{"compound": "CoCu", "space_group": "P-6m2", "system": "ε = +2% along [11-20], all other strain components zero", "method": "RPBE", "density of states within about 0.2 eV of the Fermi energy [states/eV per atom]": 0.938, "⟨vF⟩ [10⁵ m/s]": 3.356, "spin polarisation in the vicinity of the Fermi level [%]": -65.23, "highest spin moment of any atom [Bohr magnetons]": 1.701, "strain energy Es [meV atom⁻¹]": 3.225, "tension-positive uniaxial stress [GPa]": 4.317}
{"compound": "LiCuZr₄Sb₆", "space_group": "I-42m", "system": "-1% [110] uniaxial strain", "method": "PET-OMat-S (machine-learned potential)", "strain energy Es [meV atom⁻¹]": 0.437, "tension-positive uniaxial stress [GPa]": -0.561}
{"compound": "Nb₂W₂Se₇Te", "space_group": "Cm", "method": "PBE+D3(BJ)", "calculated Eg [eV]": 0.0}
{"compound": "Ge₂NF", "space_group": "Pmn2₁", "method": "rev-vdW-DF2", "E_f [eV per atom]": -0.7}